DFT results

[PBE+SOC] ReMoS4, ultrathin sheet, uniaxial strain εyy = +0.5%, y in-plane and ⊥ shortest lattice vector: calculated band gap = 0.00 eV
[MACE-MPA-0 (machine-learned potential)] hexagonal Ge3Si (space group P63mc) (remark: without LO-TO splitting): highest zone-center phonon = 343 cm-1
[r²SCAN] CoIr (space group P4mm) (remark: doubtful: it includes the strain energy of another functional's geometry): energy relative to the P4/nmm order with 17% unlike pairs = 13.91 meV/atom
[PBE+D3(BJ)] trigonal MoSeTe (space group P-3m1), ε_biax = -3.6% in the (0001) plane: strain normal to the (0001) plane = 1.635 %